* tetragonal TiTaCu (P4/nmm): MACE-MPA-0 (machine-learned potential) min. optical phonon freq. at Γ (imag. as negative) 91.16 cm⁻¹
* rhombohedral Pd8AuSn6 (R-3), (0001) face, 10.9 Å thick layer: DFT (PBEsol) average nearest-neighbour interatomic distance 2.641 Å, separation of the film's two opposite outermost atomic planes 8.666 Å, shortest nearest-neighbor distance 2.605 Å